Simulation summary

## Ge3SSeTe (P3m1, No. 156), -0.75% isotropic strain within the (11-20) plane
PBE results
remark: doubtful
maximum first-shell Se–neighbour separation r_max: 3.101 Å

## W3MoSe6Te2 (Pm, No. 6), -0.8% isotropic strain within the (001) plane
PBE+D3(BJ) results
maximum first-shell Se–neighbour separation r_max: 2.541 Å
perpendicular strain ε_⊥ along the (001) normal: 0.346 %

## PtWSe4 (P2/m, No. 10), at 1 GPa
rev-vdW-DF2 results
maximum first-shell Se–neighbour separation r_max: 2.582 Å
(V − V_0)/V_0: -2.281 %

## TaNbSe5 (Amm2, No. 38), at 1 GPa
PBEsol results
maximum first-shell Se–neighbour separation r_max: 2.634 Å
(V − V_0)/V_0: -1.582 %

## SnGeSeTe (Amm2, No. 38), -2.25% isotropic strain within the (001) plane
PBEsol results
maximum first-shell Se–neighbour separation r_max: 3.123 Å
perpendicular strain ε_⊥ along the (001) normal: 0.097 %

## Mg4SSe3 (Pm, No. 6), under uniaxial strain of -2.4% in the [001] direction
PBEsol results
maximum first-shell Se–neighbour separation r_max: 2.581 Å
mean ε_trans: 0.883 %

## Ge4SSe3 (Pm, No. 6), under uniaxial strain of -0.5% in the [001] direction
rev-vdW-DF2 results
maximum first-shell Se–neighbour separation r_max: 2.603 Å
mean ε_trans: 0.072 %

## Al6Se7 (P2_1/m, No. 11), +2% isotropic strain within the (100) plane
PBE results
maximum first-shell Se–neighbour separation r_max: 2.780 Å
perpendicular strain ε_⊥ along the (100) normal: -1.181 %

## NbW3Se8 (Imm2, No. 44)
PBE+D3(BJ) results
maximum first-shell Se–neighbour separation r_max: 2.583 Å

## Cd2Hg3Se2Te3 (Imm2), -1.5% biaxial strain in the (001) plane
PBEsol results
maximum first-shell Se–neighbour separation r_max: 2.686 Å
perpendicular strain ε_⊥ along the (001) normal: 2.140 %

## Cd4Se2STe (Pmm2, No. 25), under uniaxial strain of -3% in the [100] direction
r2SCAN results
maximum first-shell Se–neighbour separation r_max: 2.671 Å
mean ε_trans: 1.053 %

## Ge4SSe2Te (Pm, No. 6), under uniaxial strain of +0.75% in the [100] direction
r2SCAN+rVV10 results
maximum first-shell Se–neighbour separation r_max: 2.570 Å
mean ε_trans: -0.224 %